Sc₆As₃P₂S (C2/m, monoclinic) by r²SCAN -> CIELAB lightness L* 69, a* -2, b* value 3, C* value in CIELAB color space 3
Sc₆Zn₅Sn (Cmmm, orthorhombic) by r²SCAN -> CIELAB lightness L* 77, a* 2, b* value 4, C* value in CIELAB color space 5
ScTiZn₆ (P6̄m2, hexagonal) by r²SCAN -> CIELAB lightness L* 76, a* 5, b* value 1, C* value in CIELAB color space 5
Ba₃In₄Ge₄ (Immm, orthorhombic) by r²SCAN -> CIELAB lightness L* 79, a* 2, b* value -2, C* value in CIELAB color space 3
Hf₂ZrSn (P4/mmm, tetragonal) by r²SCAN -> CIELAB lightness L* 75, a* 6, b* value -2, C* value in CIELAB color space 6
Ca₂Au₂GaAl₃ (Cm, monoclinic) by r²SCAN -> CIELAB lightness L* 78, a* 3, b* value -3, C* value in CIELAB color space 4
Ni₅Pt (Cmmm, orthorhombic) by r²SCAN -> CIELAB lightness L* 87, a* -2, b* value 3, C* value in CIELAB color space 3
Ag₅Ge₂O₆ (P3̄1m, trigonal) by r²SCAN -> CIELAB lightness L* 49, a* 3, b* value -7, C* value in CIELAB color space 7